Computed values

Task: estimate the r²SCAN+rVV10 result for the etch step (*N)3SiF + Cl(g) → (*N)2SiClF + *N• (Cl• breaking the Si-N back bond, from the Si side) on amorphous Si3N4 terminated with 4.3 F atoms and 4.3 NH groups per nm² (initial-state d(Si–F) = 1.58 Å, d(Si–N) = 1.73, 1.77, 1.80 Å, broken bond 1.80 Å, 1.16 nm² surface cell) (remark: one patch of a glass that a learned potential made; one site of one small amorphous model; the surface is metastable, as it has a lower form).
Answer: Hirshfeld (stockholder) charge of the reacting silicon atom in the activated complex 0.48 e and Hirshfeld (stockholder) charge of the reacting chlorine atom in the activated complex -0.13 e